Relaxed structures from a DFT study of interstitial H near the interface of Al2O3 on As-terminated GaAs(001)

They can include metastable forms and reference structures, such as a clean host or a free molecule. Learned potentials proposed many of the starting structures, and made any amorphous part.

A periodic cell (Al112As112Ga96H9O156, charge +1), relaxed in HSE06:
485
Lattice="11.3358 11.3358 0 -11.3358 11.3358 0 -0.0883 -0.3394 31.3893" pbc="T T T"
As -1.705 14.816 0.036
As -1.45 3.735 0.126
As 1.121 6.53 0.276
As -3.813 7.353 0.321
As -7.715 14.877 0.267
As 3.612 14.876 0.257
As 1.122 17.861 0.253
As -3.799 18.669 0.303
As -10.467 11.732 0.386
As 0.864 11.755 0.378
H 0.05 16.805 0.493
H 0.066 5.514 0.65
As -1.015 10.045 0.552
As -1.016 21.358 0.553
As 4.841 10.142 0.738
As -6.477 10.167 0.735
As -4.772 11.938 0.911
As 6.536 11.906 0.921
Ga -2.755 16.632 1.39
Ga -2.846 5.4 1.53
Ga -0.175 13.884 1.634
Ga -0.075 2.458 1.717
Ga 2.737 5.296 1.701
Ga -5.956 14.028 1.748
Ga 5.346 14.011 1.739
Ga 2.703 16.625 1.695
Ga 0.044 8.107 1.805
Ga 0.046 19.398 1.806
Ga -5.46 8.201 1.895
Ga 5.896 8.175 1.877
Ga -8.571 11.021 1.894
Ga 2.744 11.033 1.881
Ga 8.559 10.918 2.072
Ga -2.763 10.96 2.079
As -4.264 15.323 2.996
As 7.046 15.297 3.01
As 4.241 6.753 3.065
As -1.494 18.022 3.117
As 4.227 18.089 3.054
As 1.351 3.875 3.174
As -1.474 6.723 3.151
As 1.323 15.204 3.158
As 1.442 20.822 3.246
As 1.441 9.503 3.258
As -7.207 12.514 3.281
As -1.402 12.515 3.297
As 4.115 12.51 3.285
As 9.908 12.491 3.297
As 7.135 9.534 3.459
As -4.192 9.555 3.455
Ga -5.68 16.668 4.514
Ga 5.634 16.683 4.517
Ga -0.063 5.3 4.588
Ga 2.868 8.086 4.632
Ga -0.004 10.989 4.643
Ga -2.934 13.922 4.585
Ga 8.405 13.921 4.6
Ga -0.067 16.64 4.572
Ga 2.866 19.418 4.638
Ga 0.005 22.304 4.636
Ga -2.793 8.074 4.746
Ga 5.599 11.046 4.665
Ga -5.731 11.052 4.671
Ga -8.609 13.878 4.71
Ga 2.704 13.889 4.696
Ga -2.782 19.38 4.725
As -1.485 3.934 6.044
As 1.396 6.694 6.013
As -7.121 9.573 6.046
As 4.214 9.572 6.049
As -4.288 12.467 6.038
As 7.044 12.461 6.036
As -7.105 15.296 6.013
As -1.486 15.271 6.038
As 4.222 15.293 6.007
As 1.391 18.028 6.012
As -4.308 6.692 6.054
As -1.397 9.567 6.075
As -9.969 12.396 6.086
As 1.369 12.402 6.092
As -4.305 18.026 6.056
As -1.401 20.891 6.062
Ga -2.862 11.007 7.449
Ga 8.477 10.999 7.443
Ga -0.071 2.485 7.469
Ga -2.887 5.315 7.5
Ga 2.81 5.327 7.479
Ga 0.015 8.135 7.461
Ga -5.697 8.165 7.464
Ga 5.644 8.162 7.462
Ga -8.532 10.982 7.494
Ga 2.803 10.985 7.495
Ga -0.075 13.828 7.466
Ga -5.713 13.868 7.456
Ga 5.618 13.87 7.451
Ga -2.882 16.647 7.498
Ga 2.805 16.664 7.477
Ga 0.015 19.469 7.459
As 1.375 3.895 8.873
As -1.44 6.747 8.867
As 4.218 6.763 8.888
As 1.394 9.549 8.894
As -4.274 9.583 8.87
As 7.062 9.582 8.869
As -7.105 12.429 8.871
As -1.465 12.41 8.898
As 4.232 12.429 8.871
As 9.869 12.405 8.895
As -4.299 15.241 8.906
As 1.374 15.232 8.873
As 7.035 15.239 8.903
As -1.441 18.084 8.866
As 4.216 18.098 8.887
As 1.393 20.885 8.894
Ga -0.048 5.314 10.294
Ga -2.856 8.157 10.296
Ga 2.805 8.158 10.335
Ga -5.676 11.025 10.296
Ga -0.045 10.957 10.297
Ga 5.662 11.025 10.296
Ga -8.534 13.825 10.305
Ga -2.884 13.824 10.326
Ga 2.801 13.826 10.304
Ga 8.451 13.822 10.323
Ga -5.696 16.689 10.308
Ga -0.047 16.652 10.293
Ga 5.638 16.689 10.307
Ga -2.856 19.492 10.296
Ga 2.803 19.494 10.335
Ga -0.045 22.291 10.298
As -1.504 3.948 11.721
As -4.254 6.739 11.733
As 1.378 6.707 11.721
As -7.105 9.614 11.697
As -1.476 9.564 11.738
As 4.232 9.615 11.697
As -9.952 12.372 11.683
As 1.384 12.372 11.683
As -7.113 15.276 11.706
As -1.503 15.286 11.722
As 4.223 15.276 11.705
As 1.378 18.044 11.722
As -4.254 18.075 11.735
As -1.477 20.899 11.739
As -4.26 12.402 11.763
As 7.077 12.402 11.763
Ga -0.093 2.45 13.023
Ga -0.093 13.787 13.023
Ga -0.085 8.086 13.118
Ga -5.655 8.223 13.082
Ga 5.681 8.223 13.083
Ga -5.657 13.903 13.117
Ga 5.679 13.903 13.116
Ga -0.085 19.422 13.118
Ga 2.797 5.311 13.169
Ga -8.509 11.012 13.15
Ga -2.852 10.979 13.227
Ga 2.827 11.012 13.15
Ga 8.484 10.978 13.228
Ga 2.797 16.647 13.168
Ga -2.898 5.329 13.255
Ga -2.897 16.665 13.256
As 1.355 3.769 14.442
As 1.356 15.106 14.442
As 4.288 6.811 14.497
As 1.369 9.5 14.462
As -7.09 12.529 14.5
As 4.246 12.529 14.499
As 4.288 18.147 14.495
As 1.37 20.836 14.462
As -4.308 9.544 14.628
As 7.028 9.544 14.629
As -1.392 12.427 14.556
As 9.944 12.425 14.557
As -1.44 6.73 14.675
As -4.305 15.222 14.698
As 7.031 15.221 14.697
As -1.439 18.067 14.675
Ga -0.118 5.035 15.909
Ga 2.821 8.175 15.904
Ga 0.1 10.969 15.92
Ga -5.686 11.135 15.919
Ga 5.649 11.135 15.919
Ga -0.118 16.372 15.91
Ga 2.822 19.51 15.903
Ga 0.1 22.303 15.922
Ga -8.55 13.835 16.007
Ga 2.785 13.836 16.006
Ga -5.852 16.652 16.029
Ga 5.482 16.652 16.027
Ga -2.805 8.228 16.134
Ga -2.804 13.765 16.107
Ga 8.53 13.763 16.106
Ga -2.804 19.563 16.136
As 1.922 6.066 16.995
As 1.922 17.403 16.996
As -7.66 10.202 17.15
As -1.801 10.182 17.148
As 3.675 10.203 17.15
As 9.536 10.18 17.151
As 3.677 4.368 17.439
As -9.476 11.93 17.409
As 1.859 11.931 17.408
As 3.677 15.704 17.439
As -1.205 3.585 17.515
As -4.285 6.678 17.508
As -1.203 14.922 17.517
As -4.28 18.012 17.511
As -4.305 12.354 17.568
As 7.03 12.353 17.568
H -5.4 13.434 17.762
H 5.935 13.435 17.762
H 1.457 6.336 18.408
H 1.461 17.676 18.409
Al -2.635 5.205 18.581
Al -2.63 16.541 18.589
Al -1.304 9.844 19.408
Al -1.304 21.174 19.411
Al -7.105 10.251 19.493
Al 4.231 10.252 19.492
O -1.599 6.112 19.683
Al -4.946 7.384 19.722
Al 6.393 7.385 19.724
O -1.598 17.446 19.695
O -0.441 8.333 19.945
O -6.281 8.717 20.003
O 5.057 8.72 20.002
O -0.441 19.666 19.952
O -3.148 4.335 20.146
O -2.93 10.129 20.122
O 8.405 10.127 20.123
O -6.038 11.611 20.09
O 5.297 11.612 20.091
O 2.23 7.483 20.237
O -8.769 10.295 20.177
O 2.568 10.298 20.178
O -3.147 15.671 20.153
O 2.228 18.815 20.244
Al -4.067 11.462 20.265
Al 7.269 11.462 20.264
O -8.609 13.318 20.264
O 2.726 13.318 20.268
Al 1.184 9.069 20.392
O 0.058 10.649 20.417
Al -9.856 11.897 20.401
Al 1.48 11.899 20.407
O -5.857 14.574 20.422
O 5.477 14.574 20.422
Al 1.184 20.402 20.396
O 0.057 21.983 20.419
O -6.212 6.248 20.458
O 5.124 6.25 20.456
O 0.261 1.954 20.602
O 0.36 4.627 20.618
O -3.077 12.933 20.562
O 8.259 12.933 20.559
Al -6.895 13.12 20.571
Al 4.441 13.12 20.573
O 0.26 13.29 20.61
O 0.359 15.962 20.627
Al -7.398 7.543 20.703
Al 3.939 7.545 20.7
O 2.844 4.673 20.811
Al 1.553 5.901 20.786
O -3.596 7.745 20.787
O 7.741 7.744 20.793
Al -4.087 14.399 20.808
Al 7.248 14.399 20.803
O 2.842 16.009 20.816
Al 1.551 17.235 20.799
Al 1.533 3.258 20.933
Al -1.447 4.756 20.907
Al -1.748 7.421 20.903
Al 1.533 14.594 20.941
Al -1.448 16.092 20.92
Al -1.747 18.755 20.916
Al 4.593 4.687 21.13
Al 4.592 16.022 21.132
Al -1.35 1.658 21.278
Al -1.351 12.993 21.284
Al -3.461 9.242 21.845
Al 7.874 9.243 21.847
O -1.64 3.268 22.055
O -1.732 8.898 22.14
O -4.133 10.918 22.107
O 7.203 10.92 22.107
O -1.642 14.601 22.062
O -1.732 20.237 22.145
O -1.595 6.055 22.157
O 1.058 9.046 22.166
O -1.594 17.389 22.172
O 1.059 20.381 22.17
O -9.559 11.948 22.276
O 1.778 11.949 22.281
O -6.936 13.027 22.343
O 4.403 13.027 22.345
O -7.564 7.718 22.438
O 3.771 7.719 22.434
Al -0.406 10.118 22.371
Al -0.403 21.457 22.371
O 1.335 6.364 22.504
O -1.19 11.736 22.497
O 10.149 11.741 22.496
O 1.334 17.699 22.515
O -4.326 14.241 22.585
O 7.012 14.244 22.581
O -6.487 15.851 22.848
O 1.478 3.434 22.88
O 1.479 14.773 22.888
O 4.848 15.847 22.851
Al 2.078 7.912 23.005
O -7.201 10.235 22.974
O 4.129 10.234 22.982
Al -7.93 11.722 23.016
Al 3.407 11.723 23.02
Al 2.079 19.247 23.01
O -4.648 8.524 23.165
O 6.685 8.527 23.166
Al -6.389 8.807 23.265
Al 4.944 8.806 23.266
Al -2.766 3.061 23.4
Al -5.888 13.947 23.431
Al 5.451 13.948 23.431
Al -2.768 14.395 23.407
Al 1.344 1.789 23.554
Al 1.347 13.127 23.559
Al 1.318 5.049 23.681
Al -3.821 11.561 23.734
Al 7.516 11.563 23.732
Al 1.314 16.386 23.698
Al -1.798 5.934 23.874
Al -1.796 17.264 23.893
O -0.139 10.318 24.181
O -2.696 12.882 24.221
O 8.641 12.886 24.219
O -0.132 21.662 24.18
O -2.837 4.509 24.354
O -5.318 12.271 24.357
O 6.02 12.269 24.357
O -2.844 15.841 24.36
O -2.572 7.384 24.458
Al -1.289 11.74 24.511
Al 10.048 11.743 24.508
O -8.598 12.466 24.49
O 2.743 12.47 24.493
O -2.578 18.72 24.456
O -0.029 1.794 24.604
Al 4.606 5.049 24.579
O -0.234 5.359 24.626
O 2.762 5.589 24.577
O -2.681 10.416 24.555
O 8.66 10.42 24.551
O -0.03 13.126 24.6
Al 4.608 16.385 24.582
O -0.234 16.691 24.645
O 2.766 16.925 24.585
O 2.061 8.469 24.664
O 2.066 19.813 24.668
Al -4.589 7.668 24.811
Al 6.746 7.665 24.81
O -6.397 8.243 24.937
O 4.933 8.236 24.936
O -6.37 14.655 24.942
O 4.99 14.658 24.948
O -5.045 5.936 25.01
O -5.05 17.268 25.015
Al -2.21 8.89 25.324
Al -2.212 20.226 25.32
Al 0.783 9.512 25.383
Al 0.784 20.852 25.384
Al -3.833 4.893 25.813
Al -7.844 9 25.793
Al 3.487 9.003 25.791
Al -3.835 16.226 25.825
O -7.088 10.597 25.952
O 4.252 10.594 25.956
Al -5.724 11.701 25.985
Al 5.615 11.699 25.985
Al -8.478 11.871 26.17
Al 2.86 11.874 26.174
O -3.747 8.508 26.262
O 7.584 8.518 26.253
O -0.6 8.747 26.284
O -0.602 20.088 26.28
Al -0.006 1.969 26.375
Al -0.507 5.119 26.439
Al 2.731 6.032 26.355
O -9.424 10.341 26.386
O 1.918 10.337 26.376
Al -0.013 13.313 26.372
Al 2.741 17.362 26.367
O 4.14 5.03 26.477
O -1.027 11.853 26.502
O 10.306 11.855 26.506
Al -0.506 16.442 26.472
O 4.159 16.37 26.473
O -2.336 5.591 26.607
O -2.338 16.938 26.6
Al -6.597 14.72 26.713
Al 4.748 14.721 26.718
O 1.71 1.855 26.821
O -6.875 12.853 26.829
O 4.467 12.851 26.825
O 1.706 13.188 26.822
O 1.13 5.622 26.945
O -4.355 11.391 26.923
O 6.987 11.393 26.923
O -0.692 3.466 26.954
O 3.166 7.678 26.953
O -0.701 14.791 26.968
O -4.78 15.173 26.955
O 6.577 15.18 26.959
O 1.143 16.944 26.951
O 3.176 19.014 26.955
Al -3.602 8.39 27.986
Al 7.728 8.4 27.976
Al -0.21 8.692 28.096
Al -0.21 20.025 28.093
Al -1.001 11.654 28.267
Al 10.332 11.652 28.271
Al -2.498 5.624 28.381
O -7.586 14.483 28.418
O 3.812 14.492 28.41
Al -2.496 16.978 28.374
O -3.888 6.725 28.504
O -3.898 18.073 28.486
Al 1.766 2.367 28.554
O -1.914 8.603 28.617
Al -4.39 11.463 28.633
Al 6.943 11.458 28.633
Al 1.7 13.673 28.564
O -1.917 19.946 28.61
O -0.145 1.78 28.735
O -0.783 5.492 28.669
O 1.04 7.617 28.678
Al 2.964 7.71 28.742
O 0.201 10.344 28.66
Al -6.878 12.725 28.729
Al 4.457 12.736 28.727
O -0.128 13.102 28.744
Al -4.523 14.908 28.724
Al 6.821 14.9 28.718
O -0.779 16.838 28.656
O 1.046 18.955 28.667
Al 2.963 19.042 28.745
O 0.2 21.681 28.665
Al -0.757 3.543 28.941
O -2.827 3.981 28.901
Al 1.051 5.743 28.877
O -2.857 15.355 28.877
Al 1.057 17.07 28.876
O -6.186 11.091 28.996
O 5.145 11.098 28.998
O -5.102 13.267 28.979
O 6.258 13.259 28.988
O 1.076 3.896 29.113
O 2.907 5.904 29.076
O -2.531 11.351 29.101
O 8.808 11.359 29.123
O -8.662 12.225 29.07
O 2.672 12.232 29.068
Al -0.777 14.876 29.061
O 1.082 15.227 29.131
O 2.921 17.233 29.057
O -4.212 9.525 29.213
O 7.121 9.537 29.202
O -6.488 7.789 29.288
O 4.842 7.795 29.28
O -8.392 9.425 29.374
O 2.939 9.428 29.369
O -5.673 16.2 29.386
O 5.687 16.194 29.404
Al -9.577 10.748 29.542
Al 3.907 4.494 29.619
Al 1.755 10.752 29.553
Al 3.919 15.827 29.613
Al -5.223 6.572 29.738
Al 6.111 6.577 29.726
Al -6.579 9.543 29.734
Al 4.749 9.548 29.73
Al -2.526 9.735 29.942
Al 8.802 9.725 29.947
H -4.482 11.765 30.845
H 6.824 11.737 30.853
H -2.626 2.337 31.38

A periodic cell (Al112As112Ga96H9O156, net moment 1 μB), relaxed in HSE06:
485
Lattice="11.3358 11.3358 0 -11.3358 11.3358 0 -0.0883 -0.3394 31.3893" pbc="T T T"
As -1.682 3.475 0.044
As -1.71 14.792 0.037
As 1.083 17.867 0.245
As 1.146 6.539 0.282
As -3.776 7.326 0.303
H -8.503 14.123 0.261
As 3.611 14.882 0.261
As -3.88 18.566 0.335
As 0.884 11.746 0.377
As -10.208 11.918 0.406
As -7.398 15.165 0.402
H 0.082 5.473 0.51
As -0.984 10.027 0.545
H 0.027 16.803 0.502
As -1.124 21.389 0.505
As -6.433 10.153 0.745
As 4.856 10.154 0.713
As -4.716 11.899 0.908
As 6.544 11.935 0.913
Ga -2.748 5.283 1.391
Ga -2.763 16.601 1.401
Ga -0.135 2.483 1.593
Ga -0.158 13.88 1.628
Ga 5.37 14.025 1.733
Ga 2.695 16.646 1.675
Ga -0.053 19.476 1.71
Ga 2.672 5.401 1.842
Ga 0.044 8.08 1.82
Ga -5.416 8.172 1.878
Ga 5.877 8.192 1.885
Ga 2.767 11.022 1.875
Ga -8.504 11.062 1.884
Ga -5.826 13.906 1.917
Ga 8.548 10.916 2.044
Ga -2.71 10.932 2.087
As 7.072 15.314 2.989
As 4.237 18.093 3.041
As -1.486 6.682 3.12
As 4.245 6.793 3.133
As -4.223 15.326 3.067
As -1.493 18.031 3.098
As 1.327 3.84 3.161
As 1.328 15.214 3.151
As 1.438 20.838 3.177
As 1.45 9.499 3.257
As -1.38 12.512 3.304
As 4.123 12.514 3.276
As 9.926 12.489 3.262
As -4.166 9.541 3.45
As -7.182 12.485 3.362
As 7.122 9.546 3.458
Ga 5.652 16.673 4.492
Ga -0.055 5.301 4.571
Ga 0.014 10.983 4.647
Ga -2.899 13.904 4.626
Ga 8.423 13.906 4.56
Ga -5.68 16.676 4.552
Ga -0.067 16.657 4.555
Ga 2.846 19.441 4.587
Ga 0.011 22.31 4.59
Ga -2.766 8.048 4.73
Ga 2.857 8.112 4.679
Ga -5.684 11.025 4.707
Ga 5.599 11.051 4.665
Ga -8.616 13.894 4.721
Ga 2.712 13.891 4.684
Ga -2.784 19.388 4.703
As -1.481 3.929 6.029
As -4.303 6.689 6.046
As 1.392 6.69 6.027
As -7.123 9.56 6.039
As 7.055 12.467 6.025
As -7.104 15.295 6.034
As 4.23 15.297 5.997
As 1.4 18.038 5.994
As -1.39 20.895 6.041
As -1.387 9.556 6.073
As 4.217 9.593 6.073
As -9.97 12.389 6.078
As 1.379 12.407 6.095
As -4.261 12.455 6.071
As -1.463 15.281 6.05
As -4.291 18.039 6.068
Ga 8.485 10.999 7.422
Ga 5.627 13.871 7.438
Ga 0.018 19.474 7.441
Ga -0.069 2.485 7.455
Ga -2.877 5.311 7.485
Ga 2.811 5.331 7.49
Ga 0.018 8.132 7.471
Ga -5.692 8.157 7.455
Ga 5.649 8.17 7.469
Ga -8.526 10.984 7.482
Ga -2.839 10.992 7.465
Ga 2.806 10.997 7.51
Ga -0.06 13.83 7.472
Ga -5.705 13.863 7.466
Ga -2.873 16.651 7.501
Ga 2.812 16.669 7.459
As 1.375 3.891 8.874
As -1.441 6.744 8.871
As 4.224 6.767 8.896
As -4.271 9.575 8.873
As 1.397 9.552 8.903
As 7.074 9.59 8.869
As -7.102 12.424 8.875
As -1.45 12.41 8.907
As 4.242 12.441 8.877
As 9.873 12.405 8.888
As -4.29 15.242 8.911
As 1.387 15.239 8.874
As 7.041 15.24 8.898
As -1.429 18.09 8.866
As 4.221 18.095 8.884
As 1.397 20.885 8.885
Ga -0.045 5.313 10.293
Ga -2.854 8.152 10.299
Ga 2.809 8.161 10.339
Ga -5.67 11.022 10.296
Ga -0.037 10.957 10.307
Ga 5.67 11.029 10.294
Ga -8.532 13.824 10.304
Ga -2.877 13.822 10.327
Ga 2.81 13.833 10.307
Ga 8.456 13.821 10.315
Ga -5.69 16.69 10.31
Ga -0.04 16.655 10.291
Ga 5.645 16.688 10.302
Ga -2.848 19.495 10.293
Ga 2.807 19.494 10.326
Ga -0.04 22.292 10.288
As -1.501 3.946 11.722
As -4.252 6.736 11.738
As 1.381 6.707 11.723
As -7.102 9.612 11.698
As -1.474 9.563 11.743
As 4.239 9.619 11.7
As -9.95 12.37 11.683
As 1.393 12.377 11.689
As -7.109 15.276 11.707
As -1.495 15.288 11.723
As 4.231 15.281 11.711
As 1.384 18.046 11.723
As -4.247 18.078 11.736
As -1.47 20.902 11.739
As -4.255 12.401 11.765
As 7.083 12.405 11.764
Ga -0.09 2.449 13.023
Ga -0.087 13.789 13.025
Ga -0.082 8.085 13.12
Ga -5.653 8.222 13.083
Ga 5.686 8.225 13.083
Ga -8.507 11.011 13.149
Ga -5.654 13.903 13.117
Ga 5.685 13.905 13.119
Ga -0.081 19.424 13.117
Ga 2.8 5.311 13.168
Ga -2.849 10.979 13.23
Ga 2.835 11.015 13.153
Ga 8.489 10.981 13.227
Ga 2.802 16.65 13.17
Ga -2.894 5.327 13.256
Ga -2.891 16.666 13.255
As 1.357 3.77 14.443
As 1.36 15.109 14.446
As 4.292 6.812 14.497
As 1.374 9.501 14.463
As -7.088 12.528 14.5
As 4.252 12.532 14.504
As 4.292 18.149 14.501
As 1.372 20.837 14.465
As -4.307 9.544 14.631
As 7.032 9.546 14.631
As -1.388 12.428 14.558
As 9.947 12.427 14.56
As -1.437 6.73 14.678
As -4.301 15.222 14.698
As 7.035 15.222 14.703
As -1.435 18.068 14.677
Ga -0.116 5.035 15.912
Ga 2.826 8.176 15.906
Ga 0.104 10.97 15.921
Ga -5.685 11.134 15.921
Ga 5.655 11.136 15.923
Ga -0.115 16.374 15.913
Ga 2.824 19.511 15.907
Ga 0.102 22.304 15.924
Ga -8.548 13.834 16.006
Ga 2.79 13.837 16.009
Ga -5.849 16.653 16.028
Ga 5.485 16.652 16.032
Ga -2.803 8.228 16.137
Ga -2.802 13.765 16.107
Ga 8.533 13.764 16.11
Ga -2.802 19.565 16.136
As 1.926 6.066 16.997
As 1.925 17.404 17
As -1.797 10.181 17.15
As -7.659 10.203 17.154
As 3.679 10.205 17.154
As 9.538 10.181 17.155
As 3.682 4.367 17.439
As -9.475 11.932 17.41
As 1.862 11.933 17.41
As 3.68 15.705 17.444
As -1.203 3.589 17.521
As -4.282 6.679 17.516
As -1.204 14.925 17.52
As -4.281 18.015 17.513
As -4.305 12.354 17.569
As 7.032 12.355 17.573
H -5.4 13.436 17.762
H 5.938 13.437 17.764
H 1.463 6.334 18.411
H 1.464 17.678 18.413
Al -2.634 5.206 18.592
Al -2.633 16.543 18.592
Al -1.309 9.842 19.412
Al -1.309 21.177 19.417
Al -7.11 10.253 19.499
Al 4.227 10.257 19.499
O -1.6 6.111 19.697
Al -4.95 7.386 19.729
Al 6.387 7.388 19.725
O -1.601 17.447 19.699
O -0.447 8.333 19.95
O -6.285 8.72 20.008
O 5.052 8.722 20.005
O -0.447 19.667 19.955
O -2.937 10.126 20.12
O 8.399 10.13 20.126
O -6.043 11.614 20.09
O 5.293 11.618 20.096
O -3.149 4.335 20.156
O 2.222 7.481 20.241
O -8.774 10.296 20.181
O 2.562 10.298 20.179
O -3.152 15.672 20.154
O 2.223 18.816 20.249
Al -4.069 11.463 20.264
Al 7.264 11.465 20.274
O -8.617 13.317 20.268
O 2.721 13.321 20.27
Al 1.177 9.069 20.396
O 0.053 10.65 20.419
Al -9.865 11.898 20.409
Al 1.475 11.901 20.411
O -5.862 14.574 20.421
O 5.475 14.579 20.429
Al 1.177 20.403 20.402
O 0.054 21.983 20.42
O -6.218 6.252 20.463
O 5.117 6.252 20.452
O 0.252 1.955 20.611
O 0.354 4.625 20.629
O -3.08 12.934 20.559
O 8.253 12.936 20.57
Al -6.901 13.121 20.571
Al 4.436 13.126 20.578
O 0.256 13.293 20.609
O 0.355 15.963 20.63
Al -7.404 7.547 20.71
Al 3.932 7.548 20.701
O 2.837 4.671 20.814
Al 1.547 5.899 20.795
O -3.601 7.744 20.795
O 7.736 7.745 20.793
Al -4.091 14.399 20.807
Al 7.245 14.403 20.817
O 2.84 16.009 20.822
Al 1.548 17.235 20.807
Al 1.526 3.256 20.945
Al -1.452 4.757 20.924
Al -1.752 7.422 20.916
Al 1.529 14.596 20.949
Al -1.451 16.094 20.925
Al -1.752 18.756 20.92
Al 4.588 4.689 21.127
Al 4.589 16.027 21.142
Al -1.357 1.658 21.292
Al -1.354 12.995 21.284
Al -3.468 9.242 21.85
Al 7.868 9.242 21.851
O -1.646 3.268 22.069
O -1.737 8.902 22.142
O -4.134 10.921 22.105
O 7.199 10.92 22.113
O -1.645 14.603 22.062
O -1.738 20.237 22.145
O -1.599 6.056 22.172
O 1.05 9.045 22.168
O -1.597 17.391 22.176
O 1.052 20.381 22.175
O -9.568 11.949 22.281
O 1.772 11.954 22.283
O -6.943 13.03 22.342
O 4.394 13.038 22.348
O -7.573 7.721 22.444
O 3.763 7.722 22.435
Al -0.411 10.123 22.376
Al -0.41 21.454 22.384
O 1.331 6.362 22.512
O -1.196 11.74 22.497
O 10.142 11.736 22.502
O 1.328 17.698 22.522
O -4.328 14.241 22.583
O 7.007 14.251 22.593
O -6.489 15.858 22.843
O 1.472 3.432 22.891
O 1.472 14.776 22.894
O 4.847 15.861 22.858
Al 2.071 7.912 23.009
O -7.202 10.24 22.964
O 4.132 10.242 22.958
Al -7.938 11.724 23.016
Al 3.403 11.729 23.021
Al 2.07 19.246 23.019
O -4.656 8.531 23.169
O 6.676 8.525 23.161
Al -6.398 8.811 23.272
Al 4.936 8.813 23.263
Al -2.772 3.062 23.418
Al -5.889 13.943 23.427
Al 5.444 13.954 23.439
Al -2.77 14.398 23.408
Al 1.332 1.785 23.566
Al 1.34 13.13 23.567
Al 1.313 5.048 23.695
Al -3.817 11.563 23.731
Al 7.507 11.562 23.741
Al 1.309 16.389 23.712
Al -1.799 5.932 23.893
Al -1.798 17.27 23.9
O -0.138 10.326 24.182
O -2.698 12.886 24.223
O 8.633 12.882 24.226
O -0.144 21.654 24.191
O -5.318 12.27 24.348
O -2.84 4.51 24.371
O 6.009 12.277 24.352
O -2.849 15.847 24.355
O -2.575 7.39 24.457
Al -1.29 11.744 24.525
Al 10.037 11.734 24.529
O -8.603 12.464 24.489
O 2.737 12.47 24.494
O -2.583 18.726 24.458
O -0.043 1.783 24.612
Al 4.602 5.051 24.575
O -0.234 5.355 24.638
O 2.763 5.59 24.583
O -2.68 10.418 24.552
O 8.648 10.415 24.558
O -0.036 13.13 24.609
Al 4.603 16.393 24.593
O 2.76 16.931 24.594
O 2.056 8.478 24.663
O -0.239 16.699 24.655
O 2.052 19.81 24.674
Al -4.594 7.672 24.817
Al 6.736 7.667 24.808
O -6.407 8.244 24.941
O 4.924 8.243 24.931
O -6.373 14.657 24.932
O -5.043 5.941 25.019
O 4.966 14.662 24.95
O -5.059 17.27 25.013
Al -2.212 8.892 25.326
Al -2.223 20.226 25.338
Al 0.78 9.519 25.386
Al 0.769 20.844 25.401
Al -3.831 4.903 25.837
Al -7.86 9.003 25.802
Al 3.48 9.008 25.793
Al -3.838 16.231 25.819
O -7.094 10.597 25.945
O 4.246 10.601 25.944
Al -5.724 11.692 25.972
Al 5.601 11.712 25.984
Al -8.489 11.869 26.17
Al 2.854 11.882 26.179
O -3.749 8.518 26.259
O 7.562 8.514 26.25
O -0.601 8.752 26.283
O -0.616 20.091 26.3
Al -0.032 1.966 26.389
Al 2.732 6.028 26.365
O -9.425 10.336 26.383
O 1.916 10.34 26.379
Al -0.019 13.316 26.388
Al 2.734 17.367 26.383
O 4.14 5.02 26.483
Al -0.51 5.098 26.461
O -1.029 11.848 26.504
O 10.293 11.842 26.518
O 4.157 16.382 26.479
Al -0.511 16.453 26.493
O -2.325 5.612 26.612
O -2.351 16.944 26.598
Al -6.588 14.712 26.701
Al 4.74 14.73 26.724
O 1.696 1.854 26.805
O -6.869 12.852 26.805
O 4.453 12.86 26.825
O 1.704 13.199 26.817
O 1.133 5.608 26.95
O 3.165 7.677 26.948
O -4.356 11.383 26.91
O 6.977 11.407 26.909
O -4.773 15.16 26.938
O -0.702 3.457 26.97
O -0.715 14.797 26.966
O 6.561 15.185 26.959
O 1.139 16.949 26.962
O 3.166 19.021 26.965
Al -3.601 8.392 27.983
Al 7.697 8.391 27.974
Al -0.204 8.687 28.098
Al -0.237 20.038 28.128
Al -0.993 11.645 28.272
Al 10.31 11.639 28.295
Al -2.487 5.644 28.391
O -7.55 14.464 28.419
O 3.772 14.501 28.409
Al -2.508 16.979 28.375
Al 1.697 2.324 28.543
O -3.898 6.732 28.488
O -3.914 18.062 28.49
O -1.908 8.591 28.615
Al -4.38 11.438 28.623
Al 6.931 11.495 28.62
Al 1.718 13.693 28.56
O -0.79 16.843 28.641
O -1.959 19.956 28.603
O -0.136 1.763 28.733
O -0.772 5.49 28.691
O 1.048 7.614 28.675
Al 2.968 7.72 28.742
O 0.212 10.338 28.661
Al -6.869 12.705 28.684
Al 4.445 12.747 28.732
O -0.128 13.104 28.725
Al -4.517 14.89 28.705
Al 6.81 14.923 28.73
O 1.03 18.964 28.676
O 0.198 21.688 28.694
Al 2.947 19.053 28.756
O -2.857 4.023 28.885
Al 1.053 5.731 28.871
O -2.858 15.351 28.872
Al 1.043 17.081 28.903
O 2.91 5.9 29.041
O -6.181 11.078 28.985
O 5.141 11.117 28.986
O -8.642 12.229 29.023
O -5.091 13.248 28.964
O 6.233 13.282 28.972
Al -0.774 3.536 29.089
O 1.105 3.878 29.144
O -2.522 11.338 29.102
O 8.76 11.333 29.098
O 2.667 12.237 29.061
Al -0.783 14.87 29.057
O 1.067 15.231 29.132
O 2.908 17.244 29.062
O -4.201 9.53 29.207
O 7.039 9.507 29.193
O -6.495 7.796 29.293
O 4.835 7.773 29.269
O -8.4 9.433 29.391
O 2.969 9.435 29.35
O -5.676 16.183 29.354
O 5.663 16.209 29.396
Al 3.91 4.508 29.526
Al 1.775 10.747 29.549
Al -9.573 10.772 29.587
Al 3.904 15.837 29.62
Al -5.223 6.581 29.736
Al 6.098 6.557 29.73
Al -6.594 9.544 29.745
Al 4.812 9.54 29.701
Al -2.519 9.717 29.951
Al 8.719 9.708 29.97
H 6.844 11.76 30.848
H -4.504 11.87 30.851
